DFT results

PBE+D3(BJ) predicts that C1 Ge1 O1 Pb1 in P3m1 has a formation energy of -0.1 eV/atom.